| formula | symmetry | functional | result |
|---|---|---|---|
| strontium monoaluminate (SrAl2O4) | C2, #5 | DFT (r2SCAN) | C44 50.4 GPa; C55 60.2 GPa; C66 43.3 GPa; C15 20.8 GPa; C25 1.9 GPa; C35 9.7 GPa |
| ordered Mg0.5Zn0.5S | Pmc21, #26 | DFT (r2SCAN) | C44 24.2 GPa; C55 21.8 GPa; C66 23.4 GPa |